Simulation summary

- L10 PdZn(211) slab (P4/mmm): r2SCAN workfunction 4.45 eV
- LuTa8Ru intermetallic (P4/nmm), (001) surface plane: r2SCAN workfunction 3.32 eV